We ran PBEsol ΔSCF on r2SCAN+rVV10 geometries on a surface Hf atom (bonded to 6 O, and to Cl of the adsorbate; 1.4 Å below the adsorbate-free surface's top heavy atom; one of 4 alike) beside intact adsorbed ZrCl4 on bare monoclinic HfO2(-111) (coverage 0.76 per nm²) (remark: its lab check passed, but had no case like this; partly dissociated, with a bond stretched by over 18%; less sure for a transition metal in a compound) and found that its Hf 4f7/2 core-level shift with respect to the substrate line is 0.02 eV.